Cl-terminated Si(100)-(2×1) (one Cl per dimer atom), band of the Si-Cl stretch of Cl bonded to Si (mixed with the motion of the slab's own bonds; the lower in wavenumber of 2 such; 7 modes per cell), supercell cross-section 1.2 nm²
functional: rev-vdW-DF2
remark: not checked against measurements
infrared intensity (per cell, field normal to the surface): 0.0 km/mol

amorphous SiO2 with 2.1 OSiMe3 and 2.1 OH per nm², band of the antisymmetric deformation of CH3 bonded to Si (18 modes per cell), 1.5 nm² cell
functional: GGA-PBEsol
remark: not checked against measurements; one small patch, and a learned potential made the glass
infrared intensity (per cell, field normal to the surface): 14 km/mol